Simulation summary

Ba3 O18 P4 V2 in P-1, Mn_V defect by r2SCAN with HSE06 band edges (remark: further charges may be stable) -> N_unpaired (q = 0) 2, N_unpaired (q = -1) 3
(Mg0.881Pd0.119)2Si in Fm-3m, substitutionally disordered alloy by r2SCAN -> heat of formation -0.19 eV per atom